Simulation summary

aqueous [Ru(HSO4)(H2O)5]⁺ ion, octahedral, singlet, ligand bound by 1 sulfuryl O, protonated at sulfuryl O; ligand, in any protonation state: sulfate | B3LYP-D4/C-PCM with no outer waters | Ru–O(sulfuryl) bond length: 2.139 angstrom | r_min(Ru–O_water): 2.124 angstrom | Ru–H2O bond length (max): 2.157 angstrom